Computed values

crystal  case  theory  remark  result
protonolysis reaction SiHCl$_{3}$(g) + CH$_{3}$CH$_{2}$OH(g) → SiHCl$_{2}$OCH$_{2}$CH$_{3}$(g) + HCl(g)  -  PBE0-D3(BJ)//ωB97X-D3(BJ)  -  ΔH$_{r}$(T = 298 K) -22.3 kJ/mol
the gas-phase protolysis SiF4 + (CH3)2NNH2 → SiF3NHN(CH3)2 + HF  -  ωB97M-V//ωB97X-D3(BJ)  -  ΔH$_{r}$(T = 298 K) 62.9 kJ/mol; molar Gibbs energy change on reaction at 100 °C and a pressure of 1 bar 67.5 kJ/mol; molar Gibbs energy change on reaction at 200 °C and a pressure of 1 bar 69.3 kJ/mol; molar Gibbs energy change on reaction at 300 °C and a pressure of 1 bar 71.0 kJ/mol; molar Gibbs energy change on reaction at 400 °C and a pressure of 1 bar 72.7 kJ/mol
gas-phase silyl group transfer between MoOF$_{4}$ and SiH$_{2}$Cl$_{2}$ producing MoO(SiHCl$_{2}$)F$_{3}$ and HF  -  ωB97M-V//ωB97X-D3(BJ)  not checked against measurements  ΔH$_{r}$(T = 298 K) 89.2 kJ/mol; molar Gibbs energy change on reaction at 100 °C and a pressure of 1 bar 91.3 kJ/mol; molar Gibbs energy change on reaction at 200 °C and a pressure of 1 bar 92.4 kJ/mol; molar Gibbs energy change on reaction at 300 °C and a pressure of 1 bar 93.4 kJ/mol; molar Gibbs energy change on reaction at 400 °C and a pressure of 1 bar 94.4 kJ/mol
gas-phase oxidative addition Rh(C2H4)Cp + HBr → RhH(C2H4)CpBr  -  PBE0-D3(BJ)//ωB97X-D3(BJ)  the same calculation in ωB97M-V missed its lab check on transition metals' reaction enthalpies  ΔH$_{r}$(T = 298 K) -158.4 kJ/mol
the gas-phase oxidative addition IrH(CO)3 + CH3CH2I → IrH(C2H5)I(CO)3  -  CCSD(T)//ωB97X-D3(BJ)  the same calculation in ωB97M-V missed its lab check on transition metals' reaction enthalpies  ΔH$_{r}$(T = 298 K) -123.9 kJ/mol
gas-phase protolysis AlH(CH3CH(CH3)O)(CH3) + H2 → AlH2(CH3CH(CH3)O) + CH4  -  PW6B95-D3(BJ)//ωB97X-D3(BJ)  -  ΔH$_{r}$(T = 298 K) -11.7 kJ/mol
gas-phase protolysis Nb((CH3)3CN)(N(CH3)2)3 + (CH3)2NNH2 → Nb(CH3N(CH3)NH)((CH3)3CN)(N(CH3)2)2 + HN(CH3)2  -  ωB97M-V//ωB97X-D3(BJ)  this method missed its lab check on transition metals' reaction enthalpies  ΔH$_{r}$(T = 298 K) -36.8 kJ/mol; molar Gibbs energy change on reaction at 100 °C and a pressure of 1 bar -31.1 kJ/mol; molar Gibbs energy change on reaction at 200 °C and a pressure of 1 bar -29.7 kJ/mol; molar Gibbs energy change on reaction at 300 °C and a pressure of 1 bar -28.4 kJ/mol; molar Gibbs energy change on reaction at 400 °C and a pressure of 1 bar -27.1 kJ/mol
ligand redistribution Nb(CH$_{3}$)$_{2}$Cl$_{3}$(g) + Al(CH$_{3}$)$_{3}$(g) → Nb(CH$_{3}$)$_{3}$Cl$_{2}$(g) + Al(CH$_{3}$)$_{2}$Cl(g)  -  CCSD(T)//ωB97X-D3(BJ)  not checked against measurements  ΔH$_{r}$(T = 298 K) -23.0 kJ/mol
the gas-phase protolysis In(NH2)2F + NH3 → In(NH2)3 + HF  -  PW6B95-D3(BJ)//ωB97X-D3(BJ)  -  ΔH$_{r}$(T = 298 K) 65.3 kJ/mol
ligand redistribution ScH$_{2}$Br(g) + SiH$_{4}$(g) → ScH$_{3}$(g) + SiH$_{3}$Br(g)  -  CCSD(T)//ωB97X-D3(BJ)  not checked against measurements  ΔH$_{r}$(T = 298 K) 154.6 kJ/mol
protonolysis reaction Sn(CH$_{3}$O)$_{2}$(CH$_{3}$)$_{2}$(g) + CH$_{3}$OH(g) → Sn(CH$_{3}$O)$_{3}$(CH$_{3}$)(g) + CH$_{4}$(g)  -  r2SCAN-D4//ωB97X-D3(BJ)  -  ΔH$_{r}$(T = 298 K) -49.4 kJ/mol
the gas-phase oxidative addition Ru(chd)(CO)2 + H2S → RuH(chd)(SH)(CO)2  chd: 1,3-cyclohexadiene  PW6B95-D3(BJ)//ωB97X-D3(BJ)  the same calculation in ωB97M-V missed its lab check on transition metals' reaction enthalpies; a species has a lower, rearranged form; the path may end in a higher isomer of the product  ΔH$_{r}$(T = 298 K) -67.6 kJ/mol